Computed values

[DFT (r2SCAN)] hexagonal hafnium tantalum indium carbide (Hf2TaInC2) (P6_3/mmc): ħω_p (r²SCAN) = 3.75 eV, r2SCAN square-wire resistivity ρ (w = 8 nm, T = 300 K) = 35.0 micro-ohm cm, ρph(77 K) from Ziman's resistivity formula = 2.57 micro-ohm cm, r2SCAN Drude scattering time τ at 300 K = 19.8 fs, r2SCAN relative temperature coefficient of the electron-phonon resistivity, d(ln ρ)/dT, at 300 K = 0.395 % per K, resistivity anisotropy ρ_max/ρ_min (r2SCAN) = 1.79